Simulation summary

| crystal | symmetry | functional | average nearest-neighbor distance at the 12-coordinate Ni site [Å] |
|---|---|---|---|
| Ir2Cu2Ni | C2/m | DFT (r2SCAN) | 2.566 |